First-principles data

Crystal, Space group, System, Method, Remark, Result, experiment
PtTiSi2, #11, +2.25% isotropic strain within the (001) plane, DFT-PBE, -, "average DOS within approximately ±0.2 eV of the Fermi level 0.452 states/eV per atom; elastic strain energy 9.968 meV atom⁻¹; average in-plane normal stress (+ tensile, − compressive) 4.305 GPa", -
Zr2PbBaO6, #65, -, DFT-PBE, -, mean atomic volume 15 Å³ per atom, -
ordered Sn0.75Ge0.25S2, -, sheet, DFT-r2SCAN, -, orientationally averaged effective hole mass (harmonic average) 0.434 m0, -
AlFe, #221, -1.2% isotropic strain within the (001) plane, DFT-PBE, without LO-TO splitting, maximum zone-center phonon frequency (no LO-TO splitting) 356 cm⁻¹, -
ZnSiN2, #156, -, PET-OMat-S (machine-learned potential), -, formation energy from the elements -0.5 eV atom⁻¹, -
CoNi2Si6, I4/mmm, -0.5% biaxial strain in the (110) plane, DFT-PBE, -, a 3.825 Å; lattice constant c 16.06 Å; density ρ 4.874 g/cm³; average nearest-neighbor distance ⟨dNN⟩ 2.321 Å; d_min(Ni–first shell) 2.326 Å; maximum first-shell bond length around nickel 2.360 Å, -
Al2O3, #148, -, DFT-PBE, -, calculated bandgap energy 5.7 eV, "Al2O3 (hR10, R-3c): band gap = 8.7 eV (ceramic, >99% purity)"
VCo3Li2O8, #166, -, DFT-HSE06, "doubtful: the step to a band edge, which was taken from another method's bands, may not hold here", calculated lowest direct band-gap energy E_dir 2.102 eV, -
NiWNbSi6, #107, same cell size and shape as NbWMoSi6, DFT-PBEsol, -, average DOS within approximately ±0.2 eV of the Fermi level 0.284 states/eV per atom, -
fluorite TiO2, Fm-3m, -, DFT-PBE, "doubtful: the pseudopotential, basis or grid may have caused an error", electron band mass 0.81 m0, "TiO2 (anatase, I41/amd): electron mass = 1 m_e (smallest effective mass, slightly oxygen-deficient)"
ordered Hf0.5Zr0.5Se2, #65, -, DFT-PBEsol, -, energy relative to the P-4m2 phase -115.3 meV atom⁻¹, -
Mo3ReS8, #44, -, PBE+D3(BJ), -, mean atomic volume 17 Å³ per atom, -
PbTiBr6, -, "sheet, +0.8% uniaxial strain along a shortest lattice vector", DFT-HSE06, -, ionisation energy 7.2 eV, -
LuScO3, #156, "+2.4% biaxial strain parallel to (0001), zero out-of-plane strain", DFT-HSE06, -, calculated lowest direct band-gap energy E_dir 5.633 eV, -
Mo4SSe5Te2, #156, "P3m1 chemical order, 12% hetero-pairs", SevenNet-0 (machine-learned potential), doubtful: it includes the strain energy of another functional's geometry, formation energy from the elements -0.6 eV atom⁻¹, -
Ti4CN2, #139, -, DFT (LDA), -, calculated bandgap energy 0.0 eV, -
In2SeS, P-6m2, +2% biaxial strain in the (0001) plane, PBE+D3(BJ), -, a 4.024 Å; lattice constant c 16.18 Å; density ρ 4.987 g/cm³; average nearest-neighbor distance ⟨dNN⟩ 2.610 Å; d_min(In–first shell) 2.567 Å; maximum first-shell bond length around indium 2.796 Å, -
IrCoNiSi6, I4mm, -, DFT-PBE, -, average DOS within approximately ±0.2 eV of the Fermi level 0.292 states/eV per atom, -
Li, #225, -, PET-OMat-S (machine-learned potential), -, compression modulus 15 GPa, Li (Im-3m): bulk modulus = 12 GPa (298 K)
NbSTe, P-6m2, +1.2% shear strain between [1-100] and [0001], r²SCAN+D3(BJ), -, calculated bandgap energy 0.0 eV, -
ordered Sn0.5Ge0.5, #194, -, DFT-PBEsol, -, mean atomic volume 23 Å³ per atom, -
SnGeSiO6, #3, -, DFT-PBE, -, electron band mass 0.49 m0, -
rock-salt ZrN, Fm-3m, -, DFT-PBE, -, stiffness matrix element C44 122.0 GPa; Voigt-Reuss-Hill Poisson ratio ν_VRH 0.246; aggregate compressional wave velocity VP 7.950 km s⁻¹; polycrystalline transverse sound velocity 4.614 km s⁻¹; Debye temperature from elastic wave velocities 665.0 K, "C44 = 138 GPa (rock salt), Poisson's ratio = 0.25, Debye temperature = 515 K (B1, calorimetric, computed per mole of metal atoms, not per mole of all atoms, low-temperature specific heat)"
SnGe2Te3, #164, -, DFT-PBE, -, formation energy from the elements -0.1 eV atom⁻¹, -